At the DFT-r2SCAN level, Mg2Hg3Zn2Te7 in R3m, #160 ((10-10) plane strained biaxially by -0.75%) shows a relative change in the (10-10) interplanar spacing of 0.709 %.
At the DFT-r2SCAN level, Ta2Mo5 in R-3m, #166 ((10-10) plane strained biaxially by -1%) shows a relative change in the (10-10) interplanar spacing of 0.998 %.
At the DFT-r2SCAN level, chromium diboride in R-3m, #166 ((10-10) plane strained biaxially by +2.4%) shows a relative change in the (10-10) interplanar spacing of -0.940 %.
At the DFT-r2SCAN level, HfTi2Cr2N5 in R3m, #160 ((10-10) plane strained biaxially by -2.4%) shows a relative change in the (10-10) interplanar spacing of 1.462 %.